Computed values

According to r²SCAN, a WPt₂(0001) slab in P6₃/mmc, No. 194 has a γ_surf of 1.5 J m-2.
According to r²SCAN, a LaMg₈(301) slab in I4/mmm, No. 139 has a γ_surf of 0.7 J m-2.